First-principles data

Within r2SCAN+rVV10, Si on Sb's site in stibnite Sb2S3 [Pnma] (on the 4c site with 5 S neighbours at a mean 2.70 Å) is found to have a nearest-neighbour Si–S distance, charge state +1 of 2.11 Å, a magnitude of the Si displacement from its lattice site for defect charge +1 of 1.04 Å, a nearest-neighbour Si–S distance, charge state -1 of 2.28 Å and a magnitude of the Si displacement from its lattice site for defect charge -1 of 0.18 Å.
A Si interstitial defect (Si<sub>i</sub>) in ordered ZnSe<sub>0.25</sub>S<sub>0.75</sub> [P-43m, No. 215] (atomically ordered alloy) was studied in r2SCAN, where its nearest-neighbour Si–S distance, charge state +2 equals 2.27 Å, its nearest-neighbour Si–S distance, charge state +1 equals 2.01 Å, its nearest-neighbour Si–S distance, charge state 0 equals 2.05 Å, its nearest-neighbour Si–S distance, charge state -1 equals 2.13 Å and its nearest-neighbour Si–S distance, charge state -2 equals 2.17 Å.